BaPd<sub>2</sub>Au (R-3m), (11-20)-oriented surface, 9.2 Å thick / hybrid DFT (HSE06) (remark: doubtful: it includes the strain energy of another functional's geometry) / surface energy σ 0.79 J m⁻²
Ti<sub>3</sub>Rh (Cmcm), (001)-oriented surface, 8.8 Å thick / hybrid DFT (HSE06) / calculated E<sub>gap</sub> 0.00 eV
hexagonal Pu<sub>2</sub>O<sub>3</sub>, neutral missing Pu atom, 30-atom host supercell / hybrid DFT (HSE06) / total magnetic moment per cell 52 μB / maximum site-projected spin moment 4.154 μB
Ba5SrS4O2 (C2/m) / DFT (PBEsol) / hole effective mass m<sub>h</sub>* harmonically averaged over directions 0.637 m_e
Ta<sub>5</sub>Nb<sub>6</sub>Pd (Immm), neutral missing Nb atom (next to 1 Pd and 7 Ta), 24-atom simulation cell, with respect to the elemental phases / SG4 (remark: doubtful: it includes the strain energy of another functional's geometry) / formation enthalpy 3.65 eV
Cu<sub>7</sub>Al (R-3m), (11-20)-oriented surface, 6.4 Å thick / SOGGA / near-Fermi-level density of states (DOS, window half-width ≈ 0.2 eV) 0.306 states/eV per atom
La<sub>6</sub>RhSn<sub>2</sub> (P-62m), (10-10)-oriented surface, 14.7 Å thick / r2SCAN+D3(BJ)-ATM+SOC / work function φ 2.48 eV
NaSO<sub>2</sub>Br (P2<sub>1</sub>/m), neutral missing Na atom, 30-atom host supercell / hybrid DFT (HSE06) / calculated maximum gap around the Fermi energy 2.600 eV / calculated energy separation between the highest filled and lowest empty states 0.000 eV
NaNpCO5 (Pmn21) / hybrid DFT (HSE06) / net spin moment 0.25 μB/atom
ScS (P6<sub>3</sub>/mmc) / DFT (r2SCAN) / near-Fermi-level density of states (DOS, window half-width ≈ 0.4 eV) 0.548 states/eV per atom
tetragonal ZnV<sub>2</sub>O<sub>4</sub>, Mn incorporated on the vanadium sublattice, 1/8 substitution / DFT (PBEsol) / near-Fermi-level density of states (DOS, window half-width ≈ 0.4 eV) 0.594 states/eV per atom / spin polarisation near the Fermi level 5.25 % / total magnetic moment per cell 2.446 μB / maximum site-projected spin moment 3.468 μB
Ni<sub>5</sub>GeSi (P4/mmm), Ga incorporated on the Ge sublattice, 1/4 substitution / DFT (PBEsol) / substitutional energy 0.08 eV